compound & symmetry & system & theory & remark & result \\
\hline
NbSi2 & P6222 & dissolved Be, rich limits set by the pure elements or spontaneous vacancies, ignoring other compounds & DFT-r2SCAN & not checked against measurements & activation energy for interstitial diffusion at equilibrium under Nb-rich conditions, referenced to the most stable site 3.02 eV; activation energy for interstitial diffusion at equilibrium under Si-rich conditions, referenced to the most stable site 2.22 eV \\
hexagonal La2O3 & P-3m1 & Sb on La's site, charge -1, spin 1/2, about Cs symmetry, nucleus: La with 7 O at 2.36 to 2.79 Å, 3.48 Å from the atom with the most spin, mean of 2 alike & DD-PBE0 on HSE06 geometries & this charge is never the stable one; the isotropic part lacks core polarization & ¹³⁹La Fermi contact hyperfine coupling 5.86 MHz; anisotropic HF constant b of ¹³⁹La (defined by A∥ = a + 2b) 4.27 MHz \\
gallium zinc oxide (amorphous, 1 Ga per 1 Zn) & - & O atom (bonded to 1 Ga and 3 Zn; 3.17 Å from the defect) at an O vacancy holding two H (charge 0; as two H on metals; the missing O was bonded to 1 Ga and 2 Zn; nearest metals Ga at 1.8 Å, Zn at 2.0 Å, Zn at 2.1 Å, Zn at 2.8 Å and Zn at 3.7 Å) & DFT-r2SCAN & such values missed their lab check; a learned potential made the glass & ¹⁷O quadrupole coupling C_Q (eQV_zz/h) -2.69 MHz; electric-field-gradient (EFG) asymmetry η 0.70 \\
InGaZnO4 & P2/m & N on O's site next to Sn on In's site, with its cations ordered, on the In site with 6 O neighbours at a mean 2.19 Å and the O site with 3 In + 1 Zn neighbours at a mean 2.12 Å, net spin 2 μB at charge +2 and 1 μB at charge +1, in a metastable form at charge +1 & DFT-r2SCAN & one charge is never the lowest (negative U); the pair isn't bound at some charges; one charge would lose its carrier to a band & mass-weighted structural difference ΔQ = (Σ m$_{i}$ ΔR_i²)^½ between charge states +2 and +1 2.06 amu^½ Å; maximum atomic displacement between charge states +2 and +1 0.10 Å \\
reaction NiCp2(g) + 3 SiH2I2(g) → NiSi2(s) + CpH(g) + 5/2 C2H4(g) + SiI2(g) + 2 I2(g) & - & - & ωB97M-V with measured sublimation enthalpies and rev-vdW-DF2's formation energy of the solid & this method missed its lab check & 298 K reaction enthalpy 2.17 eV \\
amorphous Nb2O5 & - & reaction Nb-O + HF → Nb-F + H-O of one molecule with one Nb-O bond, at one 1.83 Å bond picked as typical, with the attacked Nb bonded to 5 O, and the leaving O to 2 Nb at an angle of 136° to the bond & rev-vdW-DF2 on r2SCAN+rVV10 geometries & barely checked against measurements; a learned potential made the glass; other bonds change too; probably about 0.2 eV too low, to judge by coupled cluster on molecules; the search is unsure in glasses with a metal; the attacked bond doesn't fully break; a higher saddle may lie on the way & transition-state energy relative to the gas-phase molecule and pristine glass 0.38 eV; E$_{TS}$ − E(lowest state of the molecule beside the bond) 0.86 eV \\
Mo(110), with half a layer of O in threefold hollows (2×1) & - & one impact of a neutral 25 eV Kr atom, incident along the normal, on a line that passes 0.97 Å from Mo 0.1 Å below the top and 1.70 Å from Mo at the top, slab at 0 K, depths below the host's highest atom, negative above it & r2SCAN molecular dynamics & one trajectory, not a mean & kinetic energy of the target slab 255.9 fs into the simulation 9.23 eV; kinetic energy of the target slab 339.9 fs into the simulation 5.96 eV \\
P63mc 4H-SiC with 1.56% substitution of C by Mg (7.6×10²⁰ cm⁻³) & - & periodic array of neutral dopants, hexagonal site beside 4 Si, at the undoped r2SCAN lattice, site symmetry m, no SOC & DFT-r2SCAN & not checked against measurements; another form is close in energy, and other methods may prefer it; other states lie between the host-like edges & computed dopant-induced band-gap change ΔE$_{g}$ between host-derived band edges 0.181 eV \\
O_i defect in amorphous Ga-Zn oxide, cation ratio Ga:Zn = 5:1 & - & site whose charge-0 minimum is a peroxide ion, with an Ga neighbour at 1.89 Å for one O and Ga neighbours at 1.93 and 1.96 Å for its partner O & DFT-r2SCAN & a learned potential made the glass; not checked against measurements, and a related check on crystals missed; one site in one model & E(0/2-) - E$_{VBM}$ 0.88 eV \\
Re & P63/mmc & Ir migration by the vacancy mechanism, on Re's site, paired with a vacancy of Re & RPBE on r2SCAN geometries & the same calculation in r2SCAN missed its lab check on differences between solutes & E$_{a}$ for diffusion, equilibrium c$_{v}$ 5.35 eV; extrinsic diffusion activation energy (fixed vacancy concentration) 2.22 eV \\
O-covered InP(110) at a coverage of 24.5 O atoms/nm², starting from the clean surface & - & reaction H2O(g) → O(surface) + H2(g), surface unit cell of 1.47 nm² & HSE06//r2SCAN+rVV10 & r2SCAN+rVV10 missed its lab check on metals; a rebuilt layer, which a real surface needn't reach & coverage-averaged reaction energy, 0 → this coverage -0.27 eV \\
m-HfO$_{2}$ & - & N-for-O substitution paired with a S-for-O substitution (NO–SO), charge 0, spin 1/2, on the O site with 4 Hf at a mean 2.20 Å and the O site with 3 Hf at a mean 2.08 Å, about C1 symmetry, nucleus: Hf with 6 O at 2.04 to 2.27 Å and 1 S at 2.43 Å, 4.15 Å from the atom with the most spin & DD-PBE0 on HSE06 geometries & this charge is never the stable one; the isotropic part lacks core polarization & isotropic hyperfine coupling constant of ¹⁷⁷Hf 16.0 MHz; axial part (A∥ − A$_{iso}$)/2 of the ¹⁷⁷Hf hyperfine tensor 1.78 MHz \\
clean Si(111)-(2×2) adatom–rest-atom surface & - & O atom (in ClMoO2; bonded to Mo, and to Si of the surface; one of 2 alike) of reacted MoO2Cl2 (split into ClMoO2 (on Si) and Cl (on Si)), θ = 0.65 nm⁻² & r2SCAN ΔSCF on r2SCAN+rVV10 geometries & not checked against measurements; the real surface's full reconstruction is left out; other products may be lower & ΔBE_initial(O 1s) vs. O bonded to Mo in MoO$_{2}$Cl$_{2}$(g) -0.86 eV \\
substitutional Sb on the Hf site in freestanding 1T-HfS$_{2}$ monolayer & - & - & DFT-HSE06 & such values missed their lab check & E(+/0) - E$_{VBM}$ 0.83 eV; E$_{CBM}$ - E(+/0) 1.36 eV; ε(+1/0) vs. vacuum -6.23 eV; E(0/-) - E$_{VBM}$ 1.03 eV; E$_{CBM}$ - E(0/-) 1.16 eV; ε(0/-1) vs. vacuum -6.03 eV \\
shorted metal-ferroelectric-metal structure of Pca2_1 ZrO$_{2}$(001) with Mo(110) as top and bottom electrodes & - & 8 cation planes thick, bcc Mo strained to fit the film, abrupt single-domain model, polarization counted from cubic fluorite, with 1/2 F added for each outermost cation at its top interface, polarized toward the top interface & RPBE on r2SCAN+rVV10 geometries & not checked against measurements & E$_{z}$ in the film (+z along the out-of-plane polarization) 0.8 MV/cm \\
Zr adatom on free-standing O-doped 1H-WS$_{2}$ monolayer (one upper-face S replaced by O) & - & as-landed position, atom supplied from below & r2SCAN+rVV10 & this method missed its lab check & height relative to the layer mid-plane (negative below) -3.23 Å \\